Computed values

r2SCAN+rVV10 gives polar o-ZrO2 co-doped with cation-site V (3.12%) and anion-site N (1.56%) (zero external stress, random alloy modelled by one Zr31VO63N SQS) (remark: not checked against measurements) a mean optical permittivity of 5.15.